Calculated properties

At the HSE06 on r²SCAN geometries level, an O atom (bonded to 2 In and 1 Zn; 3.83 Å from the defect) at interstitial H (charge -1; as a hydroxyl; nearest metals Zn at 2.6 Å, Zn at 2.7 Å, In at 2.7 Å, Ga at 3.1 Å and Ga at 3.3 Å) in amorphous InGaZnO$_{4}$ (a-InGaZnO$_{4}$) (remark: such values missed their lab check; a learned potential made the glass; metals trap two of the electrons, and in HSE06 such forms are almost never as stable as charge +1; includes a lasting rearrangement of the glass) shows a quadrupole coupling C_Q of ¹⁷O of 5.96 MHz.